Computed values

We ran Boltzmann equation in r2SCAN on NaZn(SO₄)F (C2/c) and found that its average frequency-normalised phonon linewidth at 300 K (Boltzmann transport, r2SCAN) is 20.75 %.